Computed values

YScW10 in C2/m was studied in PET-MAD-S 1.6 (machine-learned potential), where its atomic volume equals 17 A^3/atom.
Within r²SCAN, NbNi2 in Fd-3m is found to have an atomic volume of 13 A^3/atom.